r²SCAN+rVV10 gives a loss peak (mostly the S-H stretch of weakly hydrogen-bonded SH2 bonded to Zn) in the infrared difference spectrum (after less before, reacting groups only, field normal to the surface, 20 cm-1 line width) of the step S-H* + MoO2Cl2 → S-MoO2Cl* + HCl on H2S/zb-ZnS(110) (one molecule per top-layer Zn, 1/3 dissociated into SH and H) (in-plane cell area of 1.2 nm²) (remark: not checked against measurements; the product may have lower forms) an infrared (IR) absorption intensity lost per simulation cell, as for one line of the same height of 8.5 km/mol.
r²SCAN+rVV10 predicts that a loss peak (mostly the C-O stretch of CO bonded to Ru) in the infrared difference spectrum (after less before, reacting groups only, field normal to the surface, 20 cm-1 line width) of the step O-Ru(C5H5)(CO)2* + H2O → O-Ru(OH)(CO)2* + CpH (earlier: RuCpEt(CO)2 binds at O-H and loses Et as C2H6) on hydroxylated α-cristobalite SiO2(101) (single silanols, 4.9 OH/nm²) (in-plane cell area of 1.6 nm²) (remark: not checked against measurements; the product may have lower forms) has an infrared (IR) absorption intensity lost per simulation cell, as for one line of the same height of 64 km/mol.
r²SCAN+rVV10 gives a loss peak (mostly the antisymmetric N-H stretch of weakly hydrogen-bonded NH2 bonded to Al) in the infrared difference spectrum (after less before, reacting groups only, field normal to the surface, 20 cm-1 line width) of the step N-H* + MoO2Cl2 → N-MoO2Cl* + HCl on AlN(10-10), with one NH2 on each top Al and one H on each top N (0.9 nm² cell) (remark: not checked against measurements; the product may have lower forms) an infrared (IR) absorption intensity lost per simulation cell, as for one line of the same height of 1.7 km/mol.
r²SCAN+rVV10 predicts that a loss peak (mostly the rock of CH3 bonded to N) in the infrared difference spectrum (after less before, reacting groups only, field normal to the surface, 20 cm-1 line width) of the step NMe2* → MeN=CH2* + H* (earlier: NMe2 is adsorbed alone) on bare Ru(0001) (1.0 nm² cell) (remark: not checked against measurements; the product may have lower forms) has an infrared (IR) absorption intensity lost per simulation cell, as for one line of the same height of 3.5 km/mol.